DFT results

With LDA, we obtain for K3NaAg2SbBi (P1) (remark: doubtful: it includes the strain energy of another functional's geometry) an energy relative to the Pm order with 48% unlike pairs of 1.871 meV/atom.